The (001) surface of AcPdBiSb (space group P4/nmm) was studied in RPBE, where its RPBE molecular adsorption energy of CH4 equals -0.07 eV and its final-state energy EFS for CH4 dissociation (adjacent fragments, RPBE) equals 1.11 eV.